Calculated properties

When a (11-20) slab of rhombohedral WSiC2 in #160 (4.6-Å-thick slab) is calculated with PET-OMat-S (machine-learned potential), the surface energy per unit area is 2.0 J m-2.
We ran r2SCAN+SOC on a (10-10) slab of rhombohedral RbTlI2 in #166 (4.3-Å-thick slab) (remark: doubtful: it includes the strain energy of another functional's geometry) and found that its surface energy per unit area is 0.2 J m-2.
When a (010) slab of orthorhombic La2PtCuGe4 in #38 (4.3-Å-thick slab) is calculated with r²SCAN, the surface energy per unit area is 1.1 J m-2.
We ran GGA-PBEsol on the (11-20) surface of BaAuO2 in R-3m (10.4 Å film) and found that its surface energy per unit area is 0.4 J m-2.
When the (010) surface of Pd3Ag4 in Immm (7.9 Å film) is calculated with PET-MAD-S 1.6 (machine-learned potential), the surface energy per unit area is 1.3 J m-2.
We ran HSE on a (100) slab of orthorhombic CdZn2STe2 in #44 (12.6-Å-thick slab) and found that its surface energy per unit area is 0.2 J m-2.
When a (101) slab of tetragonal BaSr2Sc2O6 in #139 (8.0-Å-thick slab) is calculated with rigid-ion Morse (force field), the surface energy per unit area is 0.7 J m-2.
When the (11-20) surface of LaAuGe in P-6m2 (6.6 Å film) is calculated with r2SCAN+SOC (remark: doubtful: it includes the strain energy of another functional's geometry), the surface energy per unit area is 1.2 J m-2.
We ran HSE on a (100) slab of tetragonal CuTiGe in #139 (10.8-Å-thick slab) (remark: doubtful: it includes the strain energy of another functional's geometry) and found that its surface energy per unit area is 2.3 J m-2.
When the (100) surface of Sr2Cu2CoO2Se2 in I4/mmm (5.8 Å film) is calculated with SevenNet-0 (machine-learned potential), the surface energy per unit area is 0.7 J m-2.
We ran GGA-PBEsol on a (100) slab of monoclinic PtPdZn4 in #12 (12.2-Å-thick slab) and found that its surface energy per unit area is 1.1 J m-2.
We ran MS-PBEl on a (110) slab of cubic MgLaCuZn in #216 (7.3-Å-thick slab) (remark: doubtful: it includes the strain energy of another functional's geometry) and found that its surface energy per unit area is 0.9 J m-2.